First-principles data

Crystal; Symmetry; System; Functional; Remark; Valence band maximum below the vacuum level [eV]; lab value
ordered MoS1.5Se0.5; -; sheet; PBEsol; doubtful; 6.0; -
(110)-oriented cubic cadmium(II) selenide surface; F-43m; film thickness 6.5 Å; LDA; -; 5.8; CdSe (phase not stated): ionisation energy 6.62 eV (single crystal, (110) face, 1x1 surface)